Calculations on Rh3Te4 in Fd-3m, no. 227 with PBE yield a volume of 24.1 Å³/atom. Calculations on LiLaGe in Pnma, no. 62 with HSE06 yield an energy of formation of -0.78 eV/atom. With r2SCAN, we obtain for Ti4Fe5Sb4 in P-43m, no. 215 a net moment of 0.40 μB/atom. Calculations on LiPH3Cl in Pc with r²SCAN+rVV10 yield an energy of formation of -0.70 eV/atom. With r²SCANh, we obtain for Ac2TiO2N2 in Imm2, no. 44 an energy of formation of -2.61 eV/atom. Calculations on RbMnVO4 in P63 with r²SCAN+U yield a net moment of 0.00 μB/atom. Calculations on La4Cu3Sb8 in I-42m, no. 121 with r²SCAN+rVV10 yield a volume of 26.1 Å³/atom. With r²SCAN+U, we obtain for Ag2NiF6 in C2/m, no. 12 (remark: the magnetic order is undecided) a net moment of 0.00 μB/atom.